With transition-state theory on rev-vdW-DF2//r2SCAN+rVV10 (no better than guessing on published processes), we obtain for the initial uptake of bis(ethylcyclopentadienyl)ruthenium after the inhibitor trimethoxy(propyl)silane (100 Pa; a layer with a one-molecule gap in each cell wherever it stays) on bare TiN(100) versus amorphous Si3N4 with 4.3 NH2 and 4.3 NH per nm² (precursor at 10 Pa) (remark: this method missed its lab check on sticking probabilities; first steps on ideal surfaces, not a film's selectivity; one patch of a glass that a learned potential made; the limits are for a further step that takes 1 s or no time; the slab has a lower form; this approach missed its lab check on selectivity) a lower-bound log₁₀ uptake-rate ratio, TiN(100)/Si$_{3}$N$_{4}$, at 150 °C of 14.8, a lower-bound log₁₀ uptake-rate ratio, TiN(100)/Si$_{3}$N$_{4}$, at 250 °C of 12.1, a lower-bound log₁₀ uptake-rate ratio, TiN(100)/Si$_{3}$N$_{4}$, at 350 °C of 10.2, an upper estimate of the log10 relative uptake rate, TiN (100) versus Si$_{3}$N$_{4}$, at 150 °C of 18.7, an upper estimate of the log10 relative uptake rate, TiN (100) versus Si$_{3}$N$_{4}$, at 250 °C of 15.2 and an upper estimate of the log10 relative uptake rate, TiN (100) versus Si$_{3}$N$_{4}$, at 350 °C of 12.9.